First-principles data

Task: estimate the PBEsol on rescaled r²SCAN geometries result for a freestanding (101̄0) thin film (t = 0.79 nm) of niobium disilicide (NbSi₂) in P6₂22 (11 atomic layers, both faces Si-terminated and cut 0.66 Å above the next Si layer) (remark: not checked against measurements).
Answer: excess energy over the bulk crystal (0 K, surplus atoms referred to diamond Si) 0.469 eV/atom and excess energy per nominal surface area (0 K, surplus atoms referred to diamond Si) 2.03 J/m²

Task: estimate the HSE06 on r²SCAN geometries result for sp²-bonded a-BN with one extra Ni atom (charge +1, Fermi level at mid-gap, mean over cells' lowest sites) (remark: not checked against measurements; the glass is a bond-switching model; the glass settled further in some cells).
Answer: solution energy (against a free Ni atom) -2.94 eV

Q: What does HSE06-D3(BJ)//r²SCAN+rVV10 give for the reaction H* + H* → H2(g) (recombinative desorption) at two bonded surface atoms (Ga-H and P-H) on otherwise clean GaP(110) (1.25 nm² cell) (remark: its k-points omit Γ, so the gap may be too wide)?
A: The calculated gap of the thin slab with its surface states (before the step) is 2.40 eV, the highest occupied level of the slab (before the step, relative to vacuum) is -5.97 eV, the lowest unoccupied level of the slab (before the step, relative to vacuum) is -3.56 eV, the calculated gap of the thin slab with its surface states (at the transition state) is 2.44 eV, the calculated gap of the thin slab with its surface states (after the step, with any gaseous product gone) is 2.34 eV and the highest occupied level of the slab (after the step, with any gaseous product gone, relative to vacuum) is -6.04 eV.

Task: estimate the HSE result for Au at the Zr position in monoclinic zirconia (net spin 1 μB at charge -4 and 0 μB at charge -5) (remark: it has rearranged away from the named sites; one charge is never the lowest (negative U); an unsure charge correction).
Answer: transition level above valence band (-4/-5) 4.04 eV and transition level below conduction band (-4/-5) 1.25 eV

Task: estimate the GGA-PBEsol result for In at the Mo/TaN coincidence phase boundary, (110) plane of Mo against the Ta-terminated (0001) plane of WC-type TaN (one solute atom per 1.05 nm², matched at 15:14 surface cells, rotated by 0.4°, TaN strained by 1.4% and -0.7%) (remark: the same calculation in r2SCAN missed its lab check; an idealized interface, with no sites tried inside the TaN).
Answer: Rice-Wang change in the work of separation per solute atom (negative if embrittling) (solute on the Mo fracture surface) -1.86 eV

Q: What does ωB97M-V//ωB97X-D3(BJ) give for the gas-phase dissociation WCl5(py)⁺ → WCl5⁺ + pyridine (py: pyridine) (remark: not checked against measurements; far from the other functionals)?
A: The dissociation energy at 0 K is 2.07 eV.

Q: What does ωB97M-V/SMD//B3LYP-D4 give for the aqueous oxidation of the Si-Si bond of SiF3-SiH2CH3 (a cluster model of carbon-doped silicon) by peracetic acid (3 further explicit waters, etchant at 1 mol/L, multistep oxidation) (remark: this method missed its lab check)?
A: The Gibbs energy of the reactant complex relative to the separated reactants (25 °C) is 24.5 kJ/mol, the Gibbs energy of the first transition state relative to the separated reactants (Si-O forms and H transfer, 25 °C) is 38.7 kJ/mol, the Gibbs energy of the intermediate relative to the separated reactants (adduct, 25 °C) is 35.1 kJ/mol, the Gibbs energy of the second transition state relative to the separated reactants (Si-O forms, Si-Si breaks, O-O breaks and H transfer, 25 °C) is 56.0 kJ/mol and the Gibbs energy of the product complex relative to the separated reactants (25 °C) is -532.7 kJ/mol.

Q: What does PBEsol + transition-state theory with r²SCAN vibrations give for Al₃Hf in I4/mmm (stoichiometric crystal, D022 structure) (remark: the same calculation in r2SCAN missed its lab check on diffusion in compounds; a lower path may exist)?
A: The Arrhenius activation energy at 300 °C of the net-transport (not tracer) diffusivity of Al (in the basal plane) is 2.19 eV, the log10 of the net-transport (not tracer) diffusivity of Al in cm²/s at 100 °C (in the basal plane) is -31.6, the log10 of the net-transport (not tracer) diffusivity of Al in cm²/s at 300 °C (in the basal plane) is -21.3 and the log10 of the net-transport (not tracer) diffusivity of Al in cm²/s at 400 °C (in the basal plane) is -18.4.

Q: What does r²SCAN on HSE06 geometries give for Mg at the Si position paired with S at the O position in quartz (silica) in P3₂21 (charge -1, spin 1/2, about C1 symmetry, nucleus: O with 2 Si at 1.61 Å, 3.08 Å from the atom with the most spin) (remark: in a test radical the isotropic part was over 25% off the all-electron value)?
A: The isotropic ¹⁷O hyperfine coupling a is -2.82 MHz and the axial ¹⁷O hyperfine coupling b (A∥ = a + 2b) is -2.00 MHz.

Q: What does rev-vdW-DF2 give for solid Mg2(C8H11N2)2(tBu)2 (C8H11N2 has SMILES CC(C)N=Cc1ccc[n-]1) (molecular crystal, space group P-1, 1 formula unit per primitive cell) (remark: this method missed its lab check on differences between like compounds; melting and decomposition are ignored; this method overstates metal-organics' vapor pressures, on average over tenfold; this functional's sublimation energies depend on the pseudopotentials)?
A: The log10 of the vapor pressure in Pa (25 °C) is -6.0, the log10 of the vapor pressure in Pa (125 °C) is 0.1, the log10 of the vapor pressure in Pa (175 °C) is 2.1, the log10 of the vapor pressure in Pa (225 °C) is 3.7 and the sublimation temperature at a vapor pressure of 1 Torr is 449 K.

Q: What does r²SCAN+rVV10 give for a C atom (in CO; bonded to O, and to 3 Ni of the surface) of the adsorbed product of the step CoCp(CO)2 → Co(C5H5)(CO)* + CO* on pristine Ni(111) (coverage 1.20 per nm²) (remark: the product may have lower forms)?
A: The bond length C-O is 1.18 Å, the shortest bond length C-Ni (to the surface) is 1.92 Å, the longest bond length C-Ni (to the surface) is 1.94 Å and the height above the adsorbate-free surface's top heavy atom is 1.4 Å.

Q: What does RPBE on r²SCAN+rVV10 geometries give for a shorted capacitor of wurtzite Al0.67Sc0.33N (0001) between Pt(111) electrodes (8 cation planes thick, ordered alloy with zigzag chains of the rarer cation, fcc Pt strained to fit the film, abrupt single-domain model, with Ru in place of the metal of the electrode's first plane at its top interface, at the top electrode) (remark: the same calculation in r2SCAN+rVV10 missed its lab check; an electrode reconstructed; includes any change in the interface's bonding)?
A: The change in the electron barrier on polarization switching (pointing away from the electrode minus toward it) is -0.20 eV.

Q: What does HISS give for a vacancy on the Si site near the interface of HfO₂/SiO₂ on Si₀.₇₅Ge₀.₂₅(001) pseudomorphic to Si (3.1 Å into the Si0.75Ge0.25 from interface 1, the upper (001) face of Si0.75Ge0.25 against SiO2) (remark: one site in one model; the defect moves or rebonds away from this site; the same calculation in HSE06 missed its lab check)?
A: The transition level above valence band of Si0.75Ge0.25 (0/-2) is 0.62 eV.

Task: estimate the PBEsol on HSE06 geometries result for Co at the Al position in 2H-aluminum nitride (charge -1, spin 3/2, about C3v symmetry, nucleus: Al with 4 N at 1.84 to 1.91 Å, 3.11 Å from the atom with the most spin, mean of 6 alike) (remark: the isotropic part lacks core polarization).
Answer: isotropic ²⁷Al hyperfine coupling a 1.86 MHz and axial ²⁷Al hyperfine coupling b (A∥ = a + 2b) 0.53 MHz

Task: estimate the r²SCAN on PBEsol geometries result for a-Ti₇₂Al₁₈N₁₀ (melt-quenched) (remark: one sample is partly crystalline; a learned potential made the glass).
Answer: density of states at the Fermi level 0.93 states/(eV atom)

Q: What does r²SCAN give for a freestanding (0001) thin film (t = 1.3 nm) of tantalum nitride (TaN) in P6̄m2 (9 atomic layers, both faces Ta-terminated, with 6.7 F atoms/nm² adsorbed in an ordered layer on the top face) (remark: not checked against measurements; for the clean film: magnetic here, unlike the bulk, perhaps spuriously; for the clean film: not relaxed again in its lowest spin state)?
A: The adsorption energy per F atom (against ½ F2, negative if bound, without zero-point energy) is -5.21 eV.

Task: estimate the HSE06 on r²SCAN geometries result for a Ga atom (bonded to 5 O; to 6 O without the defect; 2.09 Å from the defect) at an O vacancy (charge +2; the missing O was bonded to 4 Ga; nearest metals Ga at 2.0 Å, Ga at 2.1 Å, Ga at 2.5 Å, Ga at 2.7 Å and Ga at 3.1 Å) in amorphous Ga₂O₃ (remark: such values missed their lab check; a learned potential made the glass).
Answer: quadrupole coupling C_Q of ⁷¹Ga -19.7 MHz

Q: What does r²SCAN give for an O atom (bonded to 4 Zn; 3.17 Å from the defect) at an O vacancy with one H 2.2 Å away (charge -1; as H on metal; the missing O was bonded to 1 In and 3 Zn; the metals nearest to the vacant site are Zn at 1.6 Å, In at 1.9 Å, Zn at 2.1 Å, Zn at 2.2 Å and Zn at 3.2 Å) in amorphous oxide of In and Zn in the atomic ratio 1:3 (remark: such values missed their lab check; a learned potential made the glass; the structure isn't a minimum in HSE06; it may ionize in a larger cell; metals trap two of the electrons, and in HSE06 such forms are almost never as stable as charge +1)?
A: The quadrupole coupling C_Q of ¹⁷O is 3.13 MHz and the field-gradient asymmetry η is 0.59.

Task: estimate the r²SCAN+rVV10 result for an α-In2Se3-type monolayer of Ga2SSe2 (S-Ga-Se-Ga-Se from the bottom) (the polar form is the one with its fourfold metal below, uniform polarization reversal at fixed lattice, starting with the fourfold metal below and sixfold above, s is the path length over all atoms) (remark: not checked against measurements).
Answer: electrostatic potential step at s = 0.34 Å (vacuum above minus below) -1.14 V, electrostatic potential step at s = 0.67 Å (vacuum above minus below) -0.99 V, electrostatic potential step at s = 1 Å (vacuum above minus below) -0.75 V, electrostatic potential step at s = 1.33 Å (vacuum above minus below) -0.47 V, electrostatic potential step at s = 1.65 Å (vacuum above minus below) -0.20 V and electrostatic potential step at s = 1.97 Å (vacuum above minus below) 0.05 V

Q: What does rev-vdW-DF2 give for the splitting of surface-bound SiBrI₂ into surface-bound SiBrI and one iodine adatom on the molybdenum/silicon-terminated (110) face of tetragonal MoSi₂ (remark: not checked against measurements)?
A: The reaction energy (each species adsorbed separately) is -0.20 eV.

Task: estimate the CCSD(T)//ωB97X-D3(BJ) result for the gas-phase ion-pair formation e⁻ + MoCpCl(CO) → MoCpCl⁻ + CO⁺ + e⁻ (remark: not checked against measurements; some of this molecule's thresholds have a large triples correction).
Answer: thermochemical threshold energy at 0 K 14.32 eV

Task: estimate the DD-r²SCAN result for a W interstitial in monoclinic hafnium oxide in P2₁/c (net spin 1 μB at charge -1 and 0 μB at charge -2) (remark: such values missed their lab check).
Answer: vertical photoionization energy (electron release from charge -2) 1.71 eV

Q: What does PW6B95-D3(BJ)//ωB97X-D3(BJ) give for the vapor-phase oxidative addition (OA) step RhCl₃ + HBr → RhHBrCl₃ (remark: the same calculation in ωB97M-V missed its lab check on transition metals' reaction enthalpies; a ground state's spin is unsure; a species has a lower, rearranged form)?
A: The reaction enthalpy at 298 K is 16.6 kJ/mol.

Q: What does r²SCAN give for an extra Sc atom in organosilicate glass (SiCOH) with one methyl group to three Si (charge +2, Fermi level at mid-gap, mean over cells' lowest sites) (remark: not checked against measurements; the glass is a bond-switching model)?
A: The solution energy (against bulk Sc) is 0.73 eV and the solution energy (against a free Sc atom) is -3.28 eV.